DFT results

r2SCAN+U predicts that triclinic Co₃OF₅ (#2) has a mean Bader charge (Co) of 1.63 e, a mean Bader charge (O) of -1.06 e and a mean Bader charge (F) of -0.77 e.
DFT-r2SCAN gives tetragonal LaNiRhGaP (#129) an interband ε2 (3 eV) of 10 and an interband ε2 (5 eV) of 8.4.
DFT-HSE06 predicts that orthorhombic Cd(NH₂)I (#51) has a calculated band gap of 3.43 eV.
DFT-r2SCAN predicts that tetragonal Ca₂AgSn (#123) has an energy of formation of -0.54 eV/atom.
r2SCAN+rVV10 gives hexagonal Y₆NiSb₂ (#189) a shear modulus of 39.8 GPa, a Young's modulus of 99.5 GPa, a Poisson ratio of 0.25, a density of 5.76 g/cm³, a hydrostatic bulk modulus of 65.9 GPa and a universal anisotropy index of 0.15.
r2SCAN with spin–orbit coupling gives monoclinic In₂H₂Te₂SO₁₁ (#15) a valence spin splitting of 0.00 meV, a valence spin splitting coefficient α of 0.00 eV Å, a conduction spin splitting of 0.00 meV and a conduction spin splitting coefficient α of 0.00 eV Å.
DFT-r2SCAN predicts that MgFePd14 (P4/mmm) has a magnetisation of 0.36 T and a spin polarisation at Fermi level of -50 %.
DFT-r2SCAN predicts that monoclinic VWP₄ (#8) has a calculated band gap of 0.00 eV.
r2SCAN+rVV10 gives trigonal CdGa₂Br₂Cl₆ (#147) a quadrupole coupling size (Cl) of 33.3 MHz and a highest NQR line (Cl) of 17.4 MHz.
DFT-r2SCAN predicts that HfIn (C2/m) has an interband ε2 (3 eV) of 17 and an interband ε2 (5 eV) of 8.7.
DFT-HSE06 gives orthorhombic Sr₂Cu₂GaAlO₇ (#46) a calculated least direct gap of 3.60 eV.
r2SCAN+rVV10 predicts that orthorhombic CoSeI (#59) has a reflectance (450 nm) of 35 %, a reflectance (550 nm) of 39 %, a reflectance (633 nm) of 41 % and a reflectance (650 nm) of 41 %.
DFT-r2SCAN gives monoclinic LaPd₂H₃ (#9) a hole mass (at 17° from c) of 0.89 m_e, a hole mass (along b) of 1.1 m_e and a hole mass (at 17° from the normal to the bc plane) of 1.8 m_e.
DFT-r2SCAN predicts that Sr11Ge4N6 (P4/nbm) has a mean Bader basin volume (Sr) of 20.3 Å³, a mean Bader basin volume (Ge) of 38.3 Å³ and a mean Bader basin volume (N) of 20.0 Å³.
DFT-r2SCAN gives Ba3LaIrO6 (R-3c) a mean Bader charge (Ba) of 1.53 e, a mean Bader charge (La) of 1.96 e, a mean Bader charge (Ir) of 1.24 e and a mean Bader charge (O) of -1.30 e.
r2SCAN+rVV10 gives monoclinic La₃Pd₂Sb₄ (#12) a nearest neighbours (Pd–Sb) of 2.66 Å, a nearest neighbours (La–Pd) of 3.08 Å and a nearest neighbours (La–Sb) of 3.20 Å.